* Ba2TiGeO6 (Fm-3m), on the lattice of Sr2TiGeO6: DFT-HSE06 theoretical smallest direct gap 4.655 eV
* KRb2Cu3P2 (R-3m): PET-OMAD-S (machine-learned potential) energy of formation -0.26 eV/atom
* Cu2CdGeSeSTe2 (Cm): rev-vdW-DF2 energy of formation -0.28 eV/atom
* C₂F₆S (P2₁/m): r2SCAN+rVV10 volume 13.0 Å³/atom
* Hf₂TiSiC₄ (P3m1), at 8 gigapascals: DFT-r2SCAN volume 13.2 Å³/atom
* SrPtGa₂ (R-3m): DFT-r2SCAN volume 22.3 Å³/atom
* Ba3NbSn2O9 (P-3m1): SevenNet-0 (machine-learned potential) lowest optical phonon at the zone centre (negative if imaginary) 76.38 cm⁻¹
* BaV2F6 (P-31m): SevenNet-l3i5 (machine-learned potential) (remark: not the ground state) bulk modulus 62 GPa
* AuCuAl (Ama2): DFT-HSE06 volume 14.5 Å³/atom
* RbFeO₆Cl (P312): DFT-r2SCAN net moment 0.22 μB/atom
* SnSi₅C₆ (P3m1), biaxially strained by -1.6% in the (0001) plane: PET-OMat-S+D3(BJ) (machine-learned potential) volume 10.8 Å³/atom
* Rb₂ThAu₂S₄ (C2/m): DFT-PBEsol (remark: doubtful: this method may have relaxed the cell to another structure than the given one) mean electron mass 0.32 m_e